{"formula": "orthorhombic CsInBr3", "sg": "Imm2", "xc": "PBEsol+D3(BJ)", "electron band mass [m₀]": 1.15}